Crystal; Space group; Case; Theory; Remark; Result
monoclinic Pd7Ag4; C2/m; -; DFT (PBEsol); -; electronic density of states near the Fermi level (within about 0.4 eV) 0.944 states/eV per atom
orthorhombic Mn2Al3Ga3; C222; -; HSE06 hybrid DFT; -; magnetization M 0.91 μB per atom
cubic HfNi2Sb; Fm-3m; -; vdW-DF-C09; doubtful: it includes the strain energy of another functional's geometry; E_form -0.36 eV/atom
monoclinic Hf2MnSe3S3; Cm; lattice parameters set to Ti2MnSe3S3 values; PBEsol+DMFT; -; "largest screened d-shell local moment in the paramagnetic phase 3.285 Bohr magnetons; largest instantaneous d-electron local moment 3.512 Bohr magnetons"
alpha-WB; -; -; r2SCAN meta-GGA; -; electronic density of states near the Fermi level (within about 0.2 eV) 0.280 states/eV per atom
Br3F; Cmc21; -; GLLB-SC; -; harmonic average of the effective mass of holes over crystal directions 3.944 m_e
MgTiZnGa; Pmmm; -; DFT-LDA; -; cell volume per atom 15.2 A^3/atom
monoclinic Hf2GeSiO8; P2/m; -; optB88-vdW; -; harmonic average of the effective mass of holes over crystal directions 1.737 m_e